First-principles data

crystal & space group & functional & remark & maximum zone-center phonon frequency (no LO-TO splitting) [cm^-1] \\
\hline
Pb3SrSe4 & Cmmm, No. 65 & DFT-r2SCAN & without LO-TO splitting & 150 \\